At the PET-MAD-S 1.6+D3(BJ) (machine-learned potential) level, HgZn3S3Te in R3m (-0.8% uniaxial strain along [1-100]) shows an energy relative to the unstrained cell of 0.322 meV/atom and a uniaxial stress, positive in tension of -0.520 GPa.
At the PET-OMat-S (machine-learned potential) level, HfAuGa in No. 216 ((001) in-plane biaxial strain of +3%) shows an energy relative to the unstrained cell of 17.08 meV/atom and a mean in-plane stress, positive in tension of 4.423 GPa.